Compound  Case  Method  Remark  Lasting change in total energy on going from the undisturbed target and free incident particle to the relaxed target plus any departed particles at rest [eV]
α-cristobalite SiO2(101) with 2.4 OSiMe3 and 2.4 OH per nm²  one impact of a neutral 25 eV Ar atom, incident along the normal, on a line that passes 1.79 Å from H 0.4 Å above the top and 1.19 Å from H 0.1 Å below the top, slab at 0 K  r2SCAN  not checked against measurements; a longer run might end differently; one trajectory, not a mean  0.28
rearranged form of amorphous Si3N4 with NH2 and NH  one impact of a neutral 50 eV Ar atom, incident at 55° from the normal, on a line that passes 1.34 Å from H 2.4 Å below the top and 1.36 Å from N 3.0 Å below the top, slab at 0 K  PBEsol on r²SCAN geometries  not checked against measurements; one trajectory, not a mean; a learned potential made the glass  1.77